Computed values

- Na4SnS4 (space group #114), uniaxial strain ∥ [110]: +2%, transverse dimensions constant: PET-OMAD-S (machine-learned potential) strain energy Es 1.100 meV per atom, uniaxial stress σ (positive in tension) 0.724 GPa